First-principles data

Calculations on GdPt (Pnma, orthorhombic) with r2SCAN0 yield a m_spin(Gd) of 7.11 μB.
Calculations on CeVO4 (I4_1/amd, tetragonal) with r2SCANh yield an a of 7.381 Å and a cell parameter along the c axis of 6.489 Å. When it is measured, a = 7.398, c = 6.498 Å.